Calculated properties

PBE predicts that a sheet of BiSbSe2Te has a VBM depth below vacuum of 5.55 eV.